First-principles data

Task: estimate the r2SCAN+rVV10 result for V3O7(OH) (P21/m).
Answer: Bader volume averaged over V sites 6.6 Å³, Bader volume averaged over O sites 13.6 Å³ and Bader volume averaged over H sites 2.5 Å³

Q: What does DFT (r2SCAN) give for Sc5O6 (C2/m)?
A: The Bader volume averaged over Sc sites is 9.2 Å³ and the Bader volume averaged over O sites is 13.6 Å³.

Task: estimate the r2SCAN+U result for RbMn(PO4)2 (P-1).
Answer: Bader volume averaged over Rb sites 26.7 Å³, Bader volume averaged over Mn sites 6.5 Å³, Bader volume averaged over P sites 2.9 Å³ and Bader volume averaged over O sites 15.3 Å³

Q: What does DFT (r2SCAN) give for Ce2GdRu2 (C2/c)?
A: The Bader volume averaged over Ce sites is 22.0 Å³, the Bader volume averaged over Gd sites is 20.3 Å³ and the Bader volume averaged over Ru sites is 25.5 Å³.